DFT results

## InS3Sb [Cmc2_1, no. 36]
LDA results
directional harmonic mean hole mass ⟨1/m_h*⟩⁻¹: 0.491 m₀